Calculated properties

With DFT (PBEsol), we obtain for HfZrO4 (I41/a, tetragonal) a shear modulus (Hill average) of 71.58 GPa, a Young's modulus (Hill average) of 191.4 GPa, an energy relative to the Pmmn structure of 0.020 meV/atom and a Poisson's ratio (Hill average) of 0.337.